Computed values

crystal; space group; system; functional; result
Al2CS; P-4m2; at p = 3 GPa; M11; calculated band gap 5.83 eV
Sc5Co4Ni; P4/mmm; +1.6% uniaxial strain parallel to [100]; GGA-PBEsol; lowest optical phonon at the zone centre (negative if imaginary) 64.58 cm⁻¹